[HSE06 hybrid DFT] SnSrBaS4 (space group P21/m, #11): average distance between Sn and its 4 nearest neighbours = 2.373 Å
[r2SCAN meta-GGA] Sn2Zn2AsSb3 (space group C2, #5): average distance between Sn and its 4 nearest neighbours = 2.785 Å
[r2SCAN meta-GGA] PbSnGa2Pt2Ba2Ge2 (space group C2, #5): average distance between Sn and its 4 nearest neighbours = 2.838 Å, average distance between Pb and its 4 nearest neighbours = 2.884 Å
[HSE06 hybrid DFT] Sn2Be2PAs3 (space group C2, #5): average distance between Sn and its 4 nearest neighbours = 2.583 Å